Calculated properties

- gas-phase ion-pair formation e⁻ + CrO2(OH)(OtBu) → CrO2(OtBu)⁺ + OH⁻ + e⁻: B2GP-PLYP-D3(BJ)//ωB97X-D3(BJ) (remark: not checked against measurements) thermodynamic threshold (T = 0 K) 10.79 eV
- gas-phase dissociative electron attachment e⁻ + S(OiPr)2 → S(OiPr)⁻ + OiPr: CCSD(T)//ωB97X-D3(BJ) (remark: not checked against measurements) thermodynamic threshold (T = 0 K) 1.17 eV
- gas-phase dissociative electron attachment e⁻ + Se(NEt2)(OH) → Se(OH) + NEt2⁻: r2SCAN-D4//ωB97X-D3(BJ) (remark: not checked against measurements) thermodynamic threshold (T = 0 K) 1.44 eV
- gas-phase ion-pair formation e⁻ + Mg(SiMe3)Cl → Mg(SiMe3)⁺ + Cl⁻ + e⁻: B2GP-PLYP-D3(BJ)//ωB97X-D3(BJ) (remark: not checked against measurements) thermodynamic threshold (T = 0 K) 7.03 eV